Computed values

crystal; space group; system; functional; remark; result
cyclo[C(CH₃)(SiI)CHCHCHCH] adsorbate on the Sc/Si-terminated (010) surface of ScSi (axis setting c < a < b); -; -; rev-vdW-DF2; some starts fell apart, so it may be short-lived; "net QTAIM charge on the adsorbate -1.71 e; change in work function due to adsorption of one adsorbate per 1.16 nm² 0.72 eV; highest harmonic vibrational frequency of the adsorbate 3091 cm^-1"
Ruddlesden-Popper Sr4Ti3O10 with 1 Pb for Sr in 2 formula units; -; stress-free, space group P1, the ideal Ruddlesden-Popper cell's axes a ≤ b, single domain at 0 K and fixed strain; r²SCAN+rVV10 with PBEsol's Born charges and ε∞; "this method missed its lab check; the cell is polar, so this may be a frozen ferroelectric's response"; "effective k value along a over ±1 MV/cm 165; a-axis polarisation induced by a field of 1 MV/cm in the less polarisable sense 14.39 μC/cm²; ESD at 1 MV/cm along a (stiffer bias polarity) 5.65 J/cm³; P_ind at 1 MV/cm along the more polarizable of +a and −a 14.60 μC/cm²; stored energy density ∫E dP from 0 to 1 MV/cm along a, in the softer sense 5.71 J/cm³"
amorphous In-Ga-Zn oxide (In:Ga:Zn = 1:2:1); -; "Ga atom (bonded to 4 O; 2.94 Å from the defect) at an O vacancy holding two H (charge +2; as one H on metal and a hydroxyl; the missing O was bonded to 2 Ga and 1 Zn; nearest metals Ga at 1.7 Å, Zn at 2.1 Å, Ga at 2.9 Å, Ga at 3.1 Å and Zn at 3.3 Å)"; DFT (r2SCAN); "not checked against measurements; a learned potential made the glass; includes a lasting rearrangement of the glass; without the cell's charged background, about 0.2 eV higher per unit of positive charge; with the core hole its sign may differ"; "initial-state gallium 1s core-electron binding energy minus its mean value in the film without defects 0.81 eV; initial-state contribution to the Ga 1s binding energy shift, referenced to the same atom with no defect present 0.81 eV"
Au_Ta substitutional defect in amorphous Ir₄₅Ta₅₅; -; averaged over sites; DFT (r2SCAN); a learned potential made the glass; "Bader charge of Au -1.02 e; Bader volume of Au 18.6 Å3; Au magnetic moment 0 μB; nearest-neighbour distance from Au 2.67 Å"
polar Pca2₁ phase of ZrO₂ with 6.25 cat.% Sr and compensating vacancies on 3.12% of O sites; -; in-plane lattice fixed to the polar phase's (111) plane at 0% biaxial strain, most stable orientation of this phase, one Zr₃₀Sr₂O₆₂ special quasirandom structure; DFT (r2SCAN); not checked against measurements; relative energy (polar Pca2_1 film = 0) 0.0 meV per formula unit
4H-carborundum; -; V_C–N_C, one C(h) and one C(k) site, total magnetic moment 0 μB in charge state +1 and 1 μB in charge state 0, metastable configuration for charge +1; HISS + one-dimensional multiphonon theory with HSE06 coupling; "from an extrapolated curve; other routes probably dominate; such values missed their lab check badly, and real capture can be far faster"; electron capture cross-section σ_n at 300 K via direct multiphonon emission, defect charge q = +1 before capture 4.1e-20 cm²
Zn_Zr substitutional defect in amorphous Ni₅₀Zr₅₀; -; averaged over sites; DFT (r2SCAN); "not checked against measurements; a learned potential made the glass; only 2 sites gave a value"; energy of substitution with Zn and Zr chemical potentials taken from the bulk elements -0.03 eV
β-Si₃N₄(0001) with 6.0 NH₂/nm² and 6.0 NH/nm²; -; band of the antisymmetric Si-N stretch of NH bonded to two Si (one mode per cell) at the reacting site after the step N-H* + MoF6 → N-MoF5* + HF, cell covering 1.5 square nanometres; rev-vdW-DF2; "such values missed their lab check in r2SCAN+rVV10; other bonds also changed, which the equation doesn't show; the product may have lower forms; less sure, as it couples to atoms that were held"; harmonic vibrational wavenumber ν̃ 916 cm^-1
amorphous Ga-Zn-O with Ga:Zn = 2:1; -; Ga atom (bonded to 4 O at 1.79 to 1.87 Å) (the higher in coupling of 2 such), non-defective cell, melt-quench realization 4; LAK on r²SCAN geometries; "such values missed their lab check; a learned potential made the glass"; ⁷¹Ga quadrupolar coupling constant C_Q 21.6 MHz
α-cristobalite SiO2(101) with 4.9 single silanols per nm²; -; "reaction Sn-O-H* + SiH(NMe2)3 → Sn-O-SiH(NMe2)2* + HNMe2 (next cycle's ligand exchange; following O-H* + SnCl4 → O-SnCl3* + HCl and then O-SnCl3* + H2O → O-SnCl2(OH)* + HCl and then O-SnCl2(OH)* + H2O → O-SnCl(OH)2* + HCl and then O-SnCl(OH)2* + H2O → O-Sn(OH)3* + HCl; the grafted Sn is bonded to one O and one OH of the surface), 1.63 nm² cell"; r²SCAN+rVV10; "the starting surface has a lower form; charges from the smooth valence density"; "Bader charge on the reacting Si atom in the transition state 2.98 e; Bader charge on the reacting N atom in the transition state -1.52 e"
the reaction SiH3Cl* → SiH3* + Cl* on Si-terminated TaSi2(10-12) precovered with 7.9 CH3 per nm²; -; 1.53 nm² cell; RPBE//rev-vdW-DF2; "the surface itself rearranges; the layer has a lower arrangement that the search missed; the barrier may be far too high, as the path may not begin at the reactant's lowest pose; the saddle has no imaginary mode on a rigid slab; further bonds break past the saddle"; reverse activation barrier from the separately adsorbed products 1.65 eV
HfO₂-on-GaN heterostructure with (0001) substrate orientation; -; "N atom (bonded to 4 Ga at 1.91 to 2.00 Å; 2.0 Å from the defect's centre; 1.5 Å into the GaN from the interface at the Ga face (0001) of GaN) at a Ga dangling bond (backed by three N) (charge 0; spin moment 1 μB; 0.7 Å into the GaN from the interface at the Ga face (0001) of GaN) in a stack"; HSE06 ΔSCF; "atoms' shifts narrowly missed their lab check; one small model of the interface; the mean of any spin-split line"; ΔE_B(N 1s) with respect to the mean E_B inside the GaN without the defect -0.06 eV
zinc-blende CdS; F-43m; interstitial Ni; r²SCAN with HSE06 band edges; "a lower state may be missing; a further charge may be stable"; "most positive stable charge state 2 e; q_min (lowest stable charge state) 0.00 e"
solid Os(C10H16)(cod) (C10H16 has SMILES C=C[CH-]CCC(C)=C([CH2-])C); -; molecular crystal, space group Pbca, 8 formula units per primitive cell, hypothetical packing copied from the Ru analogue; PBE0-D4//rev-vdW-DF2; the same calculation in rev-vdW-DF2 missed its lab check on differences between like compounds; "static energy of sublimation ΔE_sub, phonons and molecular vibrations excluded 96.9 kJ/mol; sublimation enthalpy at 298 K from the static energy with a −2RT correction 91.9 kJ/mol; change in D4 dispersion energy on sublimation (static, gas minus crystal) 116.5 kJ/mol"
amorphous In-Zn oxide (In:Zn = 2:1); -; "In atom (with a share of the trapped electrons; neighbours O at 2.13, 2.17 and 2.25 Å; nearest metal Zn at 2.65 Å; 4.25 Å from the defect) at interstitial H (charge -1; as a hydroxyl; nearest metals Zn at 2.4 Å, Zn at 2.5 Å, Zn at 2.5 Å, Zn at 2.6 Å and In at 3.0 Å)"; DFT (r2SCAN); "not checked against measurements; a learned potential made the glass; it may ionize in a larger cell; metals trap two of the electrons, and in HSE06 such forms are almost never as stable as charge +1; without the cell's charged background, about 0.2 eV higher per unit of positive charge; with the core hole its sign may differ"; "initial-state indium 1s core-electron binding energy minus its mean value in the film without defects 0.18 eV; initial-state contribution to the In 1s binding energy shift, referenced to the same atom with no defect present 0.07 eV"
amorphous Ga-Zn-O with Ga:Zn = 5:1; -; "Ga atom (bonded to 5 O; 3.51 Å from the defect) at an O vacancy holding one H (charge -1; as H on metal; the missing O was bonded to 3 Ga; nearest metals Ga at 1.6 Å, Ga at 1.7 Å, Ga at 2.1 Å, Ga at 3.2 Å and Ga at 3.6 Å)"; HSE06 on r²SCAN geometries; "such values missed their lab check; a learned potential made the glass; metals trap two of the electrons"; ⁷¹Ga quadrupolar coupling constant C_Q 22.7 MHz